DFT results

WVO4 (P2_1) was studied in DFT-r2SCAN, where its volume equals 10.4 Å³ per atom.